{"compound": "triclinic C₄H₈N₂O₂Se", "space_group": "P1̄", "system": "+1% biaxial strain in the (010) plane, other dimensions held", "method": "HSE06+D3", "⟨d_NN⟩ [Å]": 1.168, "shortest center-to-vertex distance in the Se coordination polyhedron [Å]": 1.890, "d_max from Se to its first coordination shell [Å]": 1.932}
{"compound": "baddeleyite-type O₂Ti", "space_group": "P2₁/c", "system": "on the lattice of VO2", "method": "r2SCAN", "⟨d_NN⟩ [Å]": 1.910, "Ti-site bond length averaged over the 7 nearest neighbours [Å]": 1.991}
{"compound": "hexagonal ReTe₂", "space_group": "P6̄m2", "system": "on the lattice of WTe2", "method": "rev-vdW-DF2", "⟨d_NN⟩ [Å]": 2.702, "Re-site bond length averaged over the 6 nearest neighbours [Å]": 2.702}
{"compound": "tetragonal Mg₂PbTe₅Zn₂", "space_group": "I4̄m2", "system": "on the lattice of Mg2CdZn2Te5", "method": "HSE06", "⟨d_NN⟩ [Å]": 2.706, "Pb-site bond length averaged over the 4 nearest neighbours [Å]": 3.064}
{"compound": "tetragonal Ca₂CuInO₃S", "space_group": "P4/nmm", "system": "on the lattice of Sr2CuInO3S", "method": "HSE06", "⟨d_NN⟩ [Å]": 2.251, "mean radius of the first coordination shell around the calcium site [Å]": 2.427}
{"compound": "tetragonal MnN₂Pd", "space_group": "I4̄2d", "method": "r2SCAN", "remark": "doubtful: the cell's symmetry or starting geometry may have kept it from a lower structure", "⟨d_NN⟩ [Å]": 1.861, "shortest center-to-vertex distance in the N coordination polyhedron [Å]": 1.773, "d_max from N to its first coordination shell [Å]": 1.773}
{"compound": "monoclinic Se₈Sn₃Zr", "space_group": "Cm", "system": "on the lattice of ZrSn3S8", "method": "r2SCAN+D3(BJ)", "⟨d_NN⟩ [Å]": 2.651, "Se-site bond length averaged over the 3 nearest neighbours [Å]": 2.662}
{"compound": "monoclinic O₄PdTc", "space_group": "P2₁/c", "system": "+3% biaxial strain in the (001) plane, other dimensions held", "method": "r2SCAN", "⟨d_NN⟩ [Å]": 1.931, "shortest center-to-vertex distance in the O coordination polyhedron [Å]": 1.891, "d_max from O to its first coordination shell [Å]": 2.199}
{"compound": "tetragonal Mg₂Pb₃S₅", "space_group": "I4/mmm", "system": "on the lattice of Pb3Cd2S5", "method": "HSE06", "⟨d_NN⟩ [Å]": 2.650, "Mg-site bond length averaged over the 6 nearest neighbours [Å]": 2.794}
{"compound": "rhombohedral NScTi₂", "space_group": "R3m", "system": "on the lattice of Ti2InN", "method": "r2SCAN", "⟨d_NN⟩ [Å]": 2.312, "Sc-site bond length averaged over the 12 nearest neighbours [Å]": 3.033}
{"compound": "tetragonal Co₂Fe₅Pd", "space_group": "I4̄m2", "system": "+1.5% biaxial strain in the (001) plane, other dimensions held", "method": "PBEsol", "⟨d_NN⟩ [Å]": 2.471, "shortest center-to-vertex distance in the Pd coordination polyhedron [Å]": 2.537, "d_max from Pd to its first coordination shell [Å]": 2.939}
{"compound": "monoclinic O₅RuW", "space_group": "C2/c", "system": "on the lattice of TaWO5", "method": "r2SCAN", "⟨d_NN⟩ [Å]": 1.882, "Ru-site bond length averaged over the 5 nearest neighbours [Å]": 1.997}
{"compound": "cubic CoFe₇", "space_group": "Fm3̄m", "system": "on the lattice of CoCu7", "method": "PBEsol", "⟨d_NN⟩ [Å]": 2.510, "Fe-site bond length averaged over the 12 nearest neighbours [Å]": 2.510}
{"compound": "TlGaTe2", "space_group": "Ama2", "system": "on the lattice of CsGaTe2", "method": "HSE06", "⟨d_NN⟩ [Å]": 2.806, "Tl-site bond length averaged over the 12 nearest neighbours [Å]": 4.261}
{"compound": "rhombohedral ordered CoAsTe₀.₇₅Se₀.₂₅", "space_group": "R3", "system": "on the lattice of Ir4As4Te3Se", "method": "HSE06", "⟨d_NN⟩ [Å]": 2.508, "Co-site bond length averaged over the 6 nearest neighbours [Å]": 2.543}
{"compound": "tetragonal Cl₄OTe", "space_group": "I4/m", "system": "on the lattice of WOCl4", "method": "r2SCAN+rVV10", "⟨d_NN⟩ [Å]": 2.203, "mean radius of the first coordination shell around the tellurium site [Å]": 1.946}
{"compound": "C10H4Cl2N4Se4", "space_group": "P21/c", "system": "on the lattice of C10H4Cl2N4S4", "method": "HSE06+D3", "⟨d_NN⟩ [Å]": 1.353, "mean radius of the first coordination shell around the selenium site [Å]": 1.867}
{"compound": "monoclinic Se₄Sn₂Te₂Ti", "space_group": "C2/m", "system": "-3% biaxial strain in the (001) plane, other dimensions held", "method": "r2SCAN+rVV10", "⟨d_NN⟩ [Å]": 2.638, "shortest center-to-vertex distance in the Sn coordination polyhedron [Å]": 2.671, "d_max from Sn to its first coordination shell [Å]": 2.876}
{"compound": "monoclinic Ge₃O₈Sn₂", "space_group": "C2/m", "system": "on the lattice of Zn2Ge3O8", "method": "r2SCAN", "⟨d_NN⟩ [Å]": 1.867, "Sn-site bond length averaged over the 5 nearest neighbours [Å]": 2.259}
{"compound": "cubic Ba₄Bi₃LiO₁₂", "space_group": "Im3̄m", "system": "+2% uniaxial strain along [111], other dimensions held", "method": "HSE06", "⟨d_NN⟩ [Å]": 2.254, "shortest center-to-vertex distance in the Ba coordination polyhedron [Å]": 2.988, "d_max from Ba to its first coordination shell [Å]": 3.071}
{"compound": "Sc3RhIr2Ge3", "space_group": "Amm2", "system": "on the lattice of Sc3RhCo2Ge3", "method": "r2SCAN", "⟨d_NN⟩ [Å]": 2.565, "Ir-site bond length averaged over the 12 nearest neighbours [Å]": 2.790}
{"compound": "cubic ErNiSb", "space_group": "F4̄3m", "system": "on the lattice of ErNiBi", "method": "PBEsol", "⟨d_NN⟩ [Å]": 2.766, "Sb-site bond length averaged over the 4 nearest neighbours [Å]": 2.766}
{"compound": "tetragonal CoNi₆Si₇", "space_group": "P4/mmm", "system": "on the lattice of Ru6CoSi7", "method": "PBEsol", "⟨d_NN⟩ [Å]": 2.491, "mean radius of the first coordination shell around the nickel site [Å]": 2.585}
{"compound": "orthorhombic AgCuS", "space_group": "Cmcm", "system": "-3% biaxial strain in the (001) plane, other dimensions held", "method": "r2SCAN", "⟨d_NN⟩ [Å]": 2.278, "shortest center-to-vertex distance in the S coordination polyhedron [Å]": 2.190, "d_max from S to its first coordination shell [Å]": 2.454}
{"compound": "Lu6TeSSe", "space_group": "Cm", "system": "on the lattice of Sc6TeSSe", "method": "PBEsol", "⟨d_NN⟩ [Å]": 2.684, "mean radius of the first coordination shell around the lutetium site [Å]": 2.874}
{"compound": "trigonal Cr₄Se₈Zr", "space_group": "P3̄m1", "system": "on the lattice of Cr4TiSe8", "method": "PBEsol", "⟨d_NN⟩ [Å]": 2.500, "Zr-site bond length averaged over the 8 nearest neighbours [Å]": 2.711}
{"compound": "cubic PbPt₇", "space_group": "Fm3̄m", "system": "on the lattice of Pt7Ge", "method": "r2SCAN", "⟨d_NN⟩ [Å]": 2.786, "Pb-site bond length averaged over the 12 nearest neighbours [Å]": 2.786}
{"compound": "orthorhombic Ba₂O₅W", "space_group": "Pnma", "system": "+1.5% biaxial strain in the (001) plane, other dimensions held", "method": "HSE06", "⟨d_NN⟩ [Å]": 2.090, "shortest center-to-vertex distance in the Ba coordination polyhedron [Å]": 2.598, "d_max from Ba to its first coordination shell [Å]": 3.095}
{"compound": "MgHfNi4", "space_group": "F-43m", "system": "-3.6% biaxial strain in the (001) plane, other dimensions held", "method": "r2SCAN", "⟨d_NN⟩ [Å]": 2.433, "shortest center-to-vertex distance in the Mg coordination polyhedron [Å]": 2.713, "d_max from Mg to its first coordination shell [Å]": 2.862}
{"compound": "Ta2Co7", "space_group": "C2/m", "system": "on the lattice of Hf2Co7", "method": "r2SCAN", "⟨d_NN⟩ [Å]": 2.398, "Ta-site bond length averaged over the 16 nearest neighbours [Å]": 2.857}
{"compound": "orthorhombic BaCaCdP₂", "space_group": "Cmc2₁", "system": "on the lattice of BaCaZnP2", "method": "r2SCAN", "⟨d_NN⟩ [Å]": 2.741, "Cd-site bond length averaged over the 4 nearest neighbours [Å]": 2.622}
{"compound": "tetragonal AuIn₅Sc", "space_group": "P4/mmm", "system": "-3% uniaxial strain along [001], other dimensions held", "method": "r2SCAN", "⟨d_NN⟩ [Å]": 2.905, "shortest center-to-vertex distance in the Au coordination polyhedron [Å]": 2.829, "d_max from Au to its first coordination shell [Å]": 2.829}